Simulation summary

r2SCAN+rVV10 run on GaS monolayer, free-standing, with one top-side S point vacancy and one Ti atom, at the saddle point for penetration through the sheet finished: deformation energy of the sheet = 2.81 eV
r2SCAN+rVV10 on rev-vdW-DF2 geometries run on (110) face of bare tungsten, ordered monolayer of the alkyne C20H38 (R-C≡CH → RCC* + ½ H2, R = octadecyl) (remark: this kind of calculation missed its lab check) finished: packing density with the lowest energy per molecule (out of 3.54, 4.04 and 4.72) = 3.54 molecules/nm²
B3LYP-D4/C-PCM run on the intermediate in the aqueous oxidation of the Si-Si bond of Si(SiH3)2(OH)-SiH3 (a cluster model of silicon) by ClO⁻, 3 further explicit waters, etchant at 1 mol/L, multistep oxidation; at this point: with the bond whole finished: Si-Si distance (bond to the leaving group) = 2.351 Å
HISS run on interstitial O in amorphous In-Ga oxide (In:Ga = 1:1), at a site where it rests at charge 0 as a peroxide ion, with O bonded to In at 2.19 Å, In at 2.24 Å, Ga at 2.33 Å, and O bonded to Ga at 1.87 Å, In at 2.36 Å (remark: a learned potential made the glass; not checked against measurements, and a related check on crystals missed; one site in one model) finished: transition level below conduction band (0/-2) = 1.23 eV, transition level above valence band (0/-2) = 2.27 eV
HSE06 on r2SCAN geometries run on non-crystalline In–Ga–Zn oxide with [In]:[Ga]:[Zn] = 2:2:1, O atom (bonded to 3 In and 1 Zn; 2.70 Å from the defect) at interstitial H (charge -1; as a hydroxyl; nearest metals In at 2.5 Å, In at 2.7 Å, Ga at 2.8 Å, In at 2.8 Å and In at 2.9 Å) (remark: such values missed their lab check; a learned potential made the glass; metals trap two of the electrons, and in HSE06 such forms are almost never as stable as charge +1) finished: quadrupole coupling C_Q of ¹⁷O = 2.06 MHz
r2SCAN with HSE06 band edges run on Ta3N5 (Cmcm), interstitial Ni (remark: a lower state may be missing; such peaks were too low in GaN) finished: emission peak if radiative (electron capture at charge +2) = 0.53 eV
ωB97M-V//ωB97X-D3(BJ) run on vapor-phase ligand metathesis of TiF₄ with Si₂H₆ giving TiHF₃ and SiH₃SiH₂F finished: Eckart tunneling factor at the highest transition state (100 °C) = 1, Eckart tunneling factor at the highest transition state (200 °C) = 1, Eckart tunneling factor at the highest transition state (300 °C) = 1, Eckart tunneling factor at the highest transition state (400 °C) = 1
DFT-r2SCAN run on Pca21 Al:HfO₂ (12.5% Al on the cation sublattice, 3.12% compensating V_O on the O sublattice, dopants filling adjacent (001) cation planes in sequence), zero external stress, Hf₂₈Al₄O₆₂ periodic cell, one domain, index 1 for the long axis and 3 for the polar axis, pointing along P relative to fluorite (remark: not checked against measurements) finished: elastic constant C44 = 70 GPa, elastic constant C55 = 33 GPa, elastic constant C66 = 95 GPa
r2SCAN+rVV10 run on bare Si(001)-2×1, band of the Si-P stretch of PH2 bonded to Si (mixed with the skeletal bend at Si bonded to C, P and two Si; skeletal bend at CH bonded to three Si; one mode per cell) at the reacting site after the step PH3(g) → PH2* + H* (at the two atoms of one dimer (bare Si and bare C)), supercell cross-section 2.4 nm² (remark: not checked against measurements; this method's intensities are noisy on Si and Ge, and weak ones by twofold or more; the product may have lower forms; less sure, as it couples to atoms that were held) finished: infrared intensity (per cell, field normal to the surface) = 6.7 km/mol
LC-ωPBE-D3(BJ)/SMD//B3LYP-D4 run on NH₃-assisted hydrolysis of the In–O bond in the In₂O₃ cluster model In(OH)₂(H₂O)-OIn(OH)₂(H₂O) in aqueous solution, reactants plus 3 explicit H2O, etchant conc. 1 M, hydrolysis route (remark: this method missed its lab check; the change with temperature is unreliable; the metal has fewer neighbors than in many solids, so may react far more easily than its film; the metal may hold too few waters; ωB97M-V's barriers on metals are below measured ones; forms with a further bridge, which can be much lower, were left out) finished: log10 of the Eyring rate per bond in s⁻¹ (80 °C, 1 mol/L of etchant) = 7.4
HSE06 on r2SCAN geometries run on amorphous InGaZnO₄ generated with a cooling rate of 270 K/ps, O atom (bonded to 1 In and 2 Ga; 3.00 Å from the defect) at an O vacancy (charge +2; the missing O was bonded to 2 In and 1 Ga; nearest metals Ga at 1.9 Å, In at 2.4 Å, In at 2.6 Å, Ga at 3.5 Å and Ga at 3.5 Å) (remark: such values missed their lab check; a learned potential made the glass) finished: quadrupole coupling C_Q of ¹⁷O = 6.53 MHz
LC-ωPBE-D3(BJ)/SMD//B3LYP-D4 run on aqueous cleavage of the Ga-N bond of [Ga(OH)3-NH2]⁻ (a cluster model of GaN in an alkali) by F⁻, with 3 extra explicit water molecules and 1 M etchant, route where the new group first attaches to the metal (remark: this method missed its lab check; continuum solvation is poor at so high a charge; the metal has fewer neighbors than in many solids, so may react far more easily than its film; the metal may hold too few waters; ωB97M-V's barriers on metals are below measured ones) finished: Gibbs energy barrier at 25 °C (largest rise from the reactants or any minimum reached first) = 50.1 kJ/mol, log10 of the Eyring rate per bond in s⁻¹ (25 °C, 1 mol/L of etchant) = 4.0
binary-encounter-Bethe (BEB) theory on Hartree-Fock orbitals with an ωB97M-V threshold run on gaseous Ta(SH)2, name: bis(sulfanyl)tantalum (remark: not checked against measurements; Hartree-Fock's electronic state may differ from DFT's; a ground state's spin is unsure) finished: electron-impact ionization rate coefficient (Maxwellian electrons, kT = 2 eV) = 8.3e-16 m³/s, electron-impact ionization rate coefficient (Maxwellian electrons, kT = 3 eV) = 5.2e-15 m³/s, electron-impact ionization rate coefficient (Maxwellian electrons, kT = 5 eV) = 2.7e-14 m³/s, electron-impact ionization rate coefficient (Maxwellian electrons, kT = 10 eV) = 1.2e-13 m³/s
DFT-HSE06 run on α-quartz SiO₂ (P3₂21, #154), point defect Ptᵢ, charge state -1, total spin 1/2, approximate point group C1 (remark: this charge is never the stable one) finished: net spin on all the O atoms = 0.38 electrons, net spin on all the Pt atoms = 0.54 electrons, net spin on all the Si atoms = 0.07 electrons
a collision-limit estimate on PBE0-D3(BJ) run on gas-phase reaction SeF2 → SeF + F (remark: not checked against measurements) finished: log10 of an upper bound on the high-pressure rate constant in s⁻¹ (200 °C) = -21.3, log10 of an upper bound on the high-pressure rate constant in s⁻¹ (300 °C) = -14.8, log10 of an upper bound on the high-pressure rate constant in s⁻¹ (400 °C) = -10.1
DFT-PBEsol run on TiC (Fm3̄m, #225), random distribution of titanium vacancies, 2.9 defects per 100 lattice sites, i.e. 6% of the Ti sublattice finished: density of states at the Fermi level = 0.27 states/(eV atom)
DFT-HSE06 run on wurtzite AlN (P63mc), interstitial S, in the lowest form on its migration path (remark: not checked against measurements) finished: relaxation volume (charge 0) = 18.7 Å³
r2SCAN+rVV10//rev-vdW-DF2 run on Al(C₂H₅)₂(CH₃)(ads) → Al(C₂H₅)(CH₃)(ads) + C₂H₅(ads) on Al₃Ta(110) with Al termination (remark: this method puts whole depositions too far uphill) finished: reaction energy (each species adsorbed separately) = 0.30 eV
RPBE run on C11b Zr₂Cu (remark: the lattice has imaginary phonons at 295 K in one or more functionals) finished: lattice constant a = 3.257 Å, lattice constant c = 11.312 Å; vs experiment: a = 3.22, c = 11.183 Å (C11b)
r2SCAN-D4/SMD//B3LYP-D4 run on the aqueous oxidation of the Si-Ge bond of SiH3-GeH3 (a cluster model of SiGe) by HO2⁻, 3 further explicit waters, etchant at 1 mol/L, multistep oxidation (remark: this method missed its lab check; the change with temperature is unreliable; ωB97M-V's barriers for Ge and SiGe are far above those from measured etch rates) finished: log10 of the Eyring rate per bond in s⁻¹ (80 °C, 1 mol/L of etchant) = 6.5
DFT-r2SCAN run on diamond-cubic Ge (Fd-3m), Er on Ge's site finished: Bader charge of the Er atom (defect charge +1) = 1.53 e, Bader charge of the Er atom (defect charge -1) = 1.61 e
r2SCAN on HSE06 geometries run on HfZrO₄ (Pc, #7), point defect V(Zr), polar orthorhombic phase, Hf and Zr in alternate (001) planes, charge -3, spin 1/2, about C1 symmetry, nucleus: Zr with 7 O at 2.03 to 2.28 Å, 3.2 Å from the atom with the most spin (remark: this charge is never the stable one; the isotropic part is numerically unsure by about 3 MHz; the isotropic part lacks core polarization; in a test radical the isotropic part was over 25% off the all-electron value) finished: isotropic ⁹¹Zr hyperfine coupling a = 1.92 MHz
DFT-r2SCAN run on amorphous In-Ga-Zn oxide (In:Ga:Zn = 5:1:3), Zn atom (bonded to 4 O; 3.71 Å from the defect) at an O vacancy holding one H (charge +1; as H on metal; the missing O was bonded to 3 In and 1 Zn; nearest metals Zn at 1.8 Å, In at 2.2 Å, In at 2.3 Å, In at 2.5 Å and In at 3.6 Å) (remark: not checked against measurements; a learned potential made the glass; without the cell's charged background, about 0.2 eV higher per unit of positive charge; with the core hole its sign may differ) finished: initial-state Zn 1s binding-energy shift (relative to its element's mean in the defect-free film) = 0.33 eV, initial-state Zn 1s binding-energy shift (relative to the same atom without the defect) = 0.23 eV
DFT-r2SCAN run on non-crystalline In–Ga–Zn oxide with [In]:[Ga]:[Zn] = 5:1:6, O atom (bonded to 1 In and 3 Zn; 3.26 Å from the defect) at an O vacancy (charge 0; the missing O was bonded to 1 In and 3 Zn; nearest metals In at 1.5 Å, Zn at 1.5 Å, Zn at 2.4 Å, Zn at 2.9 Å and In at 3.5 Å) (remark: not checked against measurements; a learned potential made the glass; it may ionize in a larger cell; with the core hole its sign may differ) finished: initial-state O 1s binding-energy shift (relative to its element's mean in the defect-free film) = 0.34 eV, initial-state O 1s binding-energy shift (relative to the same atom without the defect) = 0.02 eV
r2SCAN on r2SCAN+rVV10 geometries run on unsupported 6-cation-layer (100) slab cleaved from ferroelectric o-HfO₂ (Pca21), polarization axis c, +3% applied biaxial strain, adsorbate-free (remark: not checked against measurements; it may have no barrier to the lower form; only metastable) finished: surface energy (mean of both faces, relative to the equally strained crystal) = 1.57 J/m2, energy relative to the bulk monoclinic (P21/c) phase without strain = 572.0 meV per cation, magnitude of the difference between its faces' vacuum levels = 0.00 eV
DFT-r2SCAN run on polar orthorhombic (Pca21) ZrO2 with Ca on 3.12% of the cation sites and compensating vacancies on 1.56% of the O sites, (111) film at +3% biaxial strain, one quasi-random Zr31CaO63 cell, lowest unconstrained path found for polarization reversal in 32 formula units (remark: not checked against measurements) finished: switching barrier = 9.7 meV per formula unit
ωB97M-V//ωB97X-D3(BJ) run on gas-phase dissociative ionization e⁻ + AsCl2(OtBu) → AsCl2⁺ + OtBu + 2 e⁻ (remark: not checked against measurements) finished: thermochemical threshold energy at 0 K = 11.72 eV
ωB97M-V/SMD//B3LYP-D4 run on aqueous cleavage of the Si-O bond of SiF3-OSi(OH)3 (a cluster model of SiO2) by water (helped by NH4⁺), associative attack at 1 molar etchant, with 3 more water molecules included explicitly (remark: this method missed its lab check) finished: Gibbs energy barrier at 25 °C (largest rise from the reactants or any minimum reached first) = 39.5 kJ/mol, log10 of the Eyring rate per bond in s⁻¹ (25 °C, 1 mol/L of etchant) = 5.9, log10 of the second-order Eyring rate constant per bond in L mol⁻¹ s⁻¹ (25 °C, dilute limit) = 5.9
harmonic transition-state theory on RPBE//rev-vdW-DF2 run on CCCHO* → CHCC* + O* on Cu(111) finished: log10 of the forward rate constant in s⁻¹ (200 °C) = -7.5, log10 of the forward rate constant in s⁻¹ (300 °C) = -4.1, log10 of the forward rate constant in s⁻¹ (400 °C) = -1.8, log10 of the backward rate constant in s⁻¹ (300 °C, per site at unit coverages) = 5.8
B2GP-PLYP-D3(BJ)//ωB97X-D3(BJ) run on gas-phase dissociative ionization e⁻ + iPr-fmd → (CH3)2CHNCHNC(CH3)2⁺ + H + 2 e⁻, parent molecule: the neutral radical of the N,N'-diisopropylformamidinato ligand (remark: not checked against measurements) finished: thermochemical threshold energy at 0 K = 9.43 eV
r2SCAN+rVV10 run on bare molybdenum(110), full inhibitor layer of (dimethylamino)trimethylsilane (bound by SiMe3(NMe2) → SiC5H14N* + ½ H2), 2.0 molecules per nm² in a 1.54 nm² surface cell finished: mean length of the C-Mo bonds to the surface = 2.36 Å, mean length of the N-Mo bonds to the surface = 2.44 Å, mean Bader charge of a molecule's largest adsorbed fragment = -0.69 e, change in the cell's dipole moment from the uninhibited surface (positive if its positive end points outward) = 1.62 e Å
ωB97M-V//ωB97X-D3(BJ) run on gas-phase dissociation Ta(NtBu)(NEtMe)3⁻ → Ta(NtBu)(NEtMe)2 + NEtMe⁻ (remark: not checked against measurements; the ion is at best metastable) finished: dissociation energy at 0 K = 3.11 eV